| crystal | symmetry | system | method | remark | result | expt. |
|---|---|---|---|---|---|---|
| cubic Y4PTe3 | Pm-3m | - | PET-MAD-S 1.6 (machine-learned potential) | - | E_form -1.6 eV per atom | - |
| alpha-Si3N4 | P31c | +0.75% biaxial strain in the (0001) plane | GFN1-xTB (tight binding) | - | effective mass of electrons 0.86 m0 | Si3N4 (amorphous): electron mass = 0.5 m_e (film, approximate value) |
| trigonal NbCrMo4N6 | P3m1 | - | LDA | doubtful: it includes the strain energy of another functional's geometry | E_form -1.1 eV per atom | - |
| tetragonal TiAl3 | I4/mmm | same cell size and shape as VAl3 | PW91 | - | calculated bandgap energy 0.0 eV | unstrained TiAl3 (phase not stated): band gap = 0 eV (metallic, no gap) |
| cubic Li2WO4 | Fd-3m | -1.2% biaxial strain parallel to (001) | PBEsol | - | low-frequency dielectric constant 10 | unstrained Li2WO4 (R-3): static permittivity = 5.5 (ceramic, microwave frequency, sintered at 640 C) |
| monoclinic BiTaS2Se2 | Cm | - | PBE+D3(BJ) | - | average DOS within approximately ±0.2 eV of the Fermi level 0.259 states/eV per atom | - |
| rhombohedral Li2NbBiO6 | R3 | +1.5% biaxial strain parallel to (0001) | r2SCAN | - | calculated bandgap energy 1.8 eV | - |
| trigonal Ge2Y2Te5 | P-3m1 | uniaxially strained by -1.5% along [1-100], zero transverse strain | PBE0@PBE | - | calculated bandgap energy 1.8 eV | - |